First-principles data

According to r2SCAN, an In atom (bonded to 5 O; 3.91 Å from the defect) at an O vacancy (charge +2; the missing O was bonded to 1 Ga and 2 Zn; nearest metals Zn at 2.6 Å, Zn at 2.8 Å, Zn at 2.9 Å, Ga at 2.9 Å and Ga at 3.5 Å) in InGaZnO4 in the amorphous state (remark: such values missed their lab check, which had only other elements; a learned potential made the glass; the sign means little, as η is near 1) has a ¹¹⁵In quadrupolar coupling constant C_Q of -251 MHz and an EFG asymmetry parameter η of 0.95.